According to HSE, ZnPbSn₂P₃Sb (space group P1, no. 1) (-0.5% (100) biaxial strain) has an average volume per atom of 27.3 Å³ per atom.

According to GGA-PBEsol, La₆Ti₃O₂ (space group I4/mmm, no. 139) has an average volume per atom of 24.6 Å³ per atom.

According to HSE12s, CaIr₂SiPb (space group I4mm, no. 107) has an average volume per atom of 19.6 Å³ per atom.

According to DFT-LDA, Hf₂PS₂ (space group R-3m, no. 166) has an average volume per atom of 19.2 Å³ per atom.

According to DFT-LDA, SrCaNI (space group R-3m, no. 166) has an average volume per atom of 23.2 Å³ per atom.

According to r²SCAN, CoZn₃Te₄ (space group P-42m, no. 111) has an average volume per atom of 28.1 Å³ per atom.

According to GGA-PBEsol, Hg₆ZnS₂Se₅ (space group R3m, no. 160) has an average volume per atom of 26.9 Å³ per atom.

According to PET-OMat-S (machine-learned potential), LaGeN₂F (space group Cmcm, no. 63) (-2.4% uniaxial strain parallel to [100]) has an average volume per atom of 16.1 Å³ per atom.